DFT results

As measured, FeTe2 (Pnnm) has a formation enthalpy of -17.2 kcal/mol (298 K). With SevenNet-0 (machine-learned potential), we obtain for marcasite FeTe2 [Pnnm, #58] an E_form of -0.22 eV per atom.

Calculations on As1 Ga1 Sc2 Ta2 [F222, #22] with GGA-PBE yield a density of states within about 0.4 eV of the Fermi energy of 0.469 states/eV per atom.

Experimentally, the (110) surface of In1 P1 (F-43m) has a surface energy of 0.86 J/m² ((110) face, fracture surface energy). Calculations on the (110) In1 P1 surface (film 12.5 angstroms in thickness) with MACE-MPA-0 (machine-learned potential) yield a specific surface energy of 0.56 J m⁻².

With DFT-LDA, we obtain for a two-dimensional structure of C [R-3m, #166] (2 layers thick) a cleavage energy of 0.15 J m⁻².